First-principles data

At the rigid-ion Morse (force field) level, MgZnO2 (P3m1) (P3m1 order with 33% unlike pairs) shows an E − E(P3m1 order, 17% unlike pairs) of -0.166 meV/atom.

According to DFT-PBEsol, Mg2ZnO3 (P3m1) (P3m1 order with 33% unlike pairs) has an E − E(P3m1 order, 17% unlike pairs) of -2.810 meV/atom.

According to hybrid DFT (HSE06), trigonal GaAl2N3 (#156) (ordered P3m1 structure with 33% unlike-atom pairs) (remark: doubtful: it includes the strain energy of another functional's geometry) has an E − E(P3m1 order, 17% unlike pairs) of 0.635 meV/atom.

According to DFT (LDA), hexagonal Ga4Se3S (#187) (remark: doubtful: it includes the strain energy of another functional's geometry) has an E − E(P3m1 order, 17% unlike pairs) of 0.148 meV/atom.

According to PW91, YSc3Al2N6 (P3m1) (P3m1 order with 8% unlike pairs) (remark: doubtful: it includes the strain energy of another functional's geometry) has an E − E(P3m1 order, 17% unlike pairs) of 2.329 meV/atom.

At the DFT (LDA) level, trigonal In4Se3S (#156) (ordered P3m1 structure with 0% unlike-atom pairs) shows an E − E(P3m1 order, 17% unlike pairs) of -0.510 meV/atom.

According to DFT-PBE, hexagonal Ga2AlSb3 (#186) has an E − E(P3m1 order, 17% unlike pairs) of 0.675 meV/atom.

According to rSCAN, hexagonal NbW2C3 (#194) (remark: doubtful: it includes the strain energy of another functional's geometry) has an E − E(P3m1 order, 17% unlike pairs) of -460.6 meV/atom.

According to SevenNet-0 (machine-learned potential), rhombohedral SnSiGe2 (#160) has an E − E(P3m1 order, 17% unlike pairs) of 3.321 meV/atom.

According to MACE-MPA-0 (machine-learned potential), hexagonal MgZn2O3 (#186) has an E − E(P3m1 order, 17% unlike pairs) of -0.889 meV/atom.

According to DFT-PBE, trigonal Ga2AlN3 (#156) (ordered P3m1 structure with 33% unlike-atom pairs) has an E − E(P3m1 order, 17% unlike pairs) of 0.832 meV/atom.

According to PBE+D3(BJ), Al2AsP (R3m) (remark: doubtful: it includes the strain energy of another functional's geometry) has an E − E(P3m1 order, 17% unlike pairs) of 0.071 meV/atom.

According to DFT-PBEsol, InAlP2 (P3m1) (P3m1 order with 33% unlike pairs) has an E − E(P3m1 order, 17% unlike pairs) of -1.717 meV/atom.

According to hybrid DFT (HSE06), CuPt-ordered In2PAs (#160) (remark: doubtful: it includes the strain energy of another functional's geometry) has an E − E(P3m1 order, 17% unlike pairs) of 0.345 meV/atom.

At the GFN1-xTB (tight binding) level, Ga2AlAs3 (P63mc) shows an E − E(P3m1 order, 17% unlike pairs) of -8.474 meV/atom.